First-principles data

Task: estimate the DFT (LDA) result for ZrNiCuZn intermetallic in F-43m.
Answer: DOS near E$_F$ (about ±0.2 eV) 0.781 states/eV per atom and average electron speed at the Fermi level 3.444 10⁵ m/s

Task: estimate the hybrid DFT (HSE06) result for the titanium carbide Ti$_6$C in P-31m.
Answer: lowest zone-center optical phonon frequency (negative if imaginary) 153.6 1/cm